DFT results

transition-state theory on r²SCAN+rVV10 run on amorphous HfO2 with 6.7 OH per nm², carrying the product of O-H* + Ru(cymene)(chd) → O-Ru(cymene)(chd·H)*, H2 adsorbed, 1.19 nm² cell, gas at 10 Pa (remark: not checked against measurements; one patch of a glass that a learned potential made) finished: log10 of the equilibrium site occupancy (fraction of sites) by the intact molecule at 250 °C, neglecting reactions = -7.9